Simulation summary

At the DFT (PBEsol) level, monoclinic ZnAl2Se3S (Cm) shows a S-wave velocity of the polycrystalline material of 2.621 km/s and a Debye temperature from elastic constants of 307.1 K. At the DFT (PBEsol) level, rhombohedral Ni3O8 (R-3) (remark: not the ground state) shows a S-wave velocity of the polycrystalline material of 3.791 km/s and a Debye temperature from elastic constants of 606.8 K. At the DFT (PBEsol) level, triclinic SrAgI3Br3 (P1) shows a S-wave velocity of the polycrystalline material of 1.012 km/s and a Debye temperature from elastic constants of 98.68 K. According to HSE06 hybrid DFT, orthorhombic LaYAuGe (Amm2) has a S-wave velocity of the polycrystalline material of 2.152 km/s and a Debye temperature from elastic constants of 240.9 K. At the DFT (PBEsol) level, orthorhombic Mg2Cd2SeTe3 (Amm2) shows a S-wave velocity of the polycrystalline material of 1.661 km/s and a Debye temperature from elastic constants of 175.2 K. According to HSE06+D3(BJ), AgSbS2 (Pnma) has a S-wave velocity of the polycrystalline material of 1.256 km/s and a Debye temperature from elastic constants of 151.0 K. At the PBE0 level, TiVSn2O8 (Immm) shows a S-wave velocity of the polycrystalline material of 4.488 km/s and a Debye temperature from elastic constants of 670.4 K. At the PET-OMAD-S (machine-learned potential) level, tetragonal MgYAgAu (I4/mmm) shows a S-wave velocity of the polycrystalline material of 1.812 km/s and a Debye temperature from elastic constants of 222.6 K. According to HISS, BaCaSi4 (C2221) has a S-wave velocity of the polycrystalline material of 3.284 km/s and a Debye temperature from elastic constants of 381.0 K. According to DFT (PBEsol), monoclinic CdIn2GeSbAs3 (Cm) has a S-wave velocity of the polycrystalline material of 2.106 km/s and a Debye temperature from elastic constants of 230.6 K. At the PET-OMAD-S (machine-learned potential) level, Hg2Zn2Se3S (C2) shows a S-wave velocity of the polycrystalline material of 1.755 km/s and a Debye temperature from elastic constants of 202.2 K. At the HSE06 hybrid DFT level, tetragonal ordered Sn0.25Ge0.125Si0.625 (P-42m) shows a S-wave velocity of the polycrystalline material of 3.644 km/s and a Debye temperature from elastic constants of 417.6 K.